Computed values

Formula & Space group & System & Theory & Remark & Result & experiment \\
\hline
Ba2CaFeO6 & Fm-3m & (110) surface, 8.7 Å film & DFT (PBEsol) & - & mean NN distance 2.052 Å; film thickness t from the outermost nuclear positions 8.107 Å; minimum nearest-neighbour distance 1.744 Å & - \\
Sc$_2$TiRh$_3$ & P4/mmm & - & MACE-MPA-0 (machine-learned potential) & - & enthalpy of formation -0.9 eV/atom & - \\
Na2ZrTeO6 & R-3 & (11-20) surface, 11.1 Å film & r2SCAN meta-GGA & - & surface energy 1.4 J m-2 & - \\
Zr$_2$Nb$_2$C$_3$ & R-3m & - & r²SCAN+SOC & - & density of states N(E) averaged over approximately E$_F$ ± 0.4 eV 0.494 states/eV per atom & - \\
WTa$_2$Ru$_5$ & Fmm2 & - & PET-OMat-S (machine-learned potential) & - & enthalpy of formation -0.1 eV/atom & - \\
ScInGaN3 & Cc & neutral Sc vacancy, 36-atom cell, from the pure elements & OFR2 & doubtful: it includes the strain energy of another functional's geometry & defect formation energy 9.4 eV & - \\
L12 Mn$_3$Sb & - & (111) slab, 8.7 Å slab & HSE06 hybrid DFT & - & electron work function 4.0 eV & - \\
CaZrV$_2$O$_8$ & I-4m2 & Hf substituting for vanadium (Hf$_\text{V}$) (site 1 of 2), substituted fraction x = 1/6 & HSE06 hybrid DFT & - & substitution energy E$_{sub}$ 1.9 eV & - \\
BaSnS$_3$ & Pnma & (010) slab, 3.9 Å slab & HSEsol & - & ionization energy 7.0 eV & - \\
Rb$_2$NiSb$_2$ & Cmcm & (100) slab, 14.7 Å slab & DFT (PBEsol) & - & ionization energy 2.7 eV & - \\
HfO$_2$ & C2/m & (010) slab, 11.8 Å slab & HSE06 hybrid DFT & - & ionization energy 7.5 eV & - \\
fluorite-type CoSi$_2$ & - & - & DFT (PBEsol) & - & density of states N(E) averaged over approximately E$_F$ ± 0.4 eV 0.351 states/eV per atom & - \\
RbAgGaF$_6$ & C2 & - & HSE06 hybrid DFT & doubtful: it includes the strain energy of another functional's geometry & enthalpy of formation -2.2 eV/atom & - \\
Ca$_2$MnPd$_3$As$_4$ & P-4m2 & Zr substituting for Ca (ZrCa), substituted fraction x = 1/8 & DFT (PBEsol) & doubtful & net spin magnetization integrated over the cell 13.55 Bohr magnetons & - \\
Zr3AlN & Cmcm & (110) surface, 9.6 Å film & BEEF-vdW & - & density of states N(E) averaged over approximately E$_F$ ± 0.2 eV 0.900 states/eV per atom & - \\
Cu$_8$In & I4/mmm & (100) slab, 7.8 Å slab & HSE06 hybrid DFT & - & calculated electronic band gap 0.0 eV & - \\
HfIn2 & I41/amd & - & DFT (PBEsol) & - & C$_{33}$ 152.3 GPa; C$_{44}$ 50.39 GPa; isotropic Poisson ratio (VRH) 0.286; longitudinal sound velocity v$_l$ (polycrystalline) 3.864 km s⁻¹; transverse elastic wave velocity in the polycrystal 2.116 km s⁻¹; Debye temperature from elastic wave velocities 253.7 K & - \\
In$_6$GaAlN$_8$ & Pm & neutral vacancy on the In sublattice (VIn) (site 4 of 6), 32 atoms/cell & HSE06 hybrid DFT & - & calculated max. energy gap near E$_F$ 1.097 eV; calculated E$_{LUMO}$ − E$_{HOMO}$ 1.097 eV; net spin magnetization integrated over the cell 3 Bohr magnetons; max. atomic spin moment m$_s$ 0.724 Bohr magnetons & - \\
CaRu$_2$O$_6$ & P-31m & - & MACE-MPA-0 (machine-learned potential) & - & G$_{VRH}$ 29.87 GPa; VRH-averaged elastic modulus E 78.12 GPa; C$_{11}$ 165.1 GPa; C$_{12}$ 83.46 GPa; C$_{13}$ 41.18 GPa; C$_{33}$ 58.53 GPa & - \\
Ga$_2$TeSe & C2/m & sheet, 3-layer & r²SCAN+rVV10 & - & m$_h$* (harmonic average over directions) 2.428 m₀ & - \\
rock-salt SnTe & Fm-3m & - & HISS & - & calculated max. energy gap near E$_F$ 0.303 eV; calculated E$_{LUMO}$ − E$_{HOMO}$ 0.303 eV & band gap 0.18 eV (NaCl type, 300 K) \\
CsFeCl4 & Pnma & neutral Fe vacancy, 24-atom cell & HSE06 hybrid DFT & doubtful: the moment doesn't fit the electron count, so bands are partly filled on this k-mesh & calculated max. energy gap near E$_F$ 1.498 eV; calculated E$_{LUMO}$ − E$_{HOMO}$ 0.000 eV; net spin magnetization integrated over the cell 15 Bohr magnetons; max. atomic spin moment m$_s$ 3.890 Bohr magnetons & - \\
PdNiGa & P4/nmm & Ge substituting for Ga (GeGa), substituted fraction x = 1/8 & r2SCAN meta-GGA & - & a 3.535 Å; c lattice constant 6.418 Å; mean dopant–neighbour distance over the 9 closest atoms 2.481 Å; ΔV/V (per-atom volumes) 0.016 % & - \\
MgAl$_2$Se$_4$ & - & Cd substituting for Al (CdAl) in a sheet, substituted fraction x = 1/8 & DFT-LDA & doubtful & electron work function 6.0 eV & - \\